{"compound": "Cu5 Ga1 Ni6", "space_group": "Immm, no. 71", "method": "DFT-r2SCAN", "mean atoms-in-molecules (AIM) basin volume for Ni [Å3]": 11.2, "mean atoms-in-molecules (AIM) basin volume for Cu [Å3]": 10.8, "mean atoms-in-molecules (AIM) basin volume for Ga [Å3]": 11.1}
{"compound": "O1 Y6", "space_group": "Pnma, no. 62", "method": "DFT-r2SCAN", "mean atoms-in-molecules (AIM) basin volume for Y [Å3]": 30.0, "mean atoms-in-molecules (AIM) basin volume for O [Å3]": 13.7}
{"compound": "Sm2CdGe2", "space_group": "P4/mbm", "method": "DFT-r2SCAN", "mean atoms-in-molecules (AIM) basin volume for Sm [Å3]": 20.2, "mean atoms-in-molecules (AIM) basin volume for Cd [Å3]": 26.1, "mean atoms-in-molecules (AIM) basin volume for Ge [Å3]": 25.4}
{"compound": "Hf1 I3", "space_group": "P63/mcm, no. 193", "method": "r2SCAN+rVV10", "mean atoms-in-molecules (AIM) basin volume for Hf [Å3]": 15.0, "mean atoms-in-molecules (AIM) basin volume for I [Å3]": 44.4}
{"compound": "Mg2AgGe2", "space_group": "P4/mbm", "method": "DFT-r2SCAN", "mean atoms-in-molecules (AIM) basin volume for Mg [Å3]": 6.8, "mean atoms-in-molecules (AIM) basin volume for Ag [Å3]": 24.5, "mean atoms-in-molecules (AIM) basin volume for Ge [Å3]": 28.8}
{"compound": "Tl2SbF5", "space_group": "Cmcm", "method": "r2SCAN+rVV10", "mean atoms-in-molecules (AIM) basin volume for Tl [Å3]": 26.8, "mean atoms-in-molecules (AIM) basin volume for Sb [Å3]": 18.5, "mean atoms-in-molecules (AIM) basin volume for F [Å3]": 14.2}
{"compound": "FrAgCu2Cl4", "space_group": "I222", "method": "r2SCAN+rVV10", "mean atoms-in-molecules (AIM) basin volume for Fr [Å3]": 40.5, "mean atoms-in-molecules (AIM) basin volume for Ag [Å3]": 22.8, "mean atoms-in-molecules (AIM) basin volume for Cu [Å3]": 18.3, "mean atoms-in-molecules (AIM) basin volume for Cl [Å3]": 30.0}
{"compound": "CmHPo", "space_group": "P-6m2, no. 187", "method": "DFT-r2SCAN", "Bader basin volume averaged over Cm sites [Å3]": 20.5, "mean atoms-in-molecules (AIM) basin volume for H [Å3]": 8.6, "mean atoms-in-molecules (AIM) basin volume for Po [Å3]": 36.7}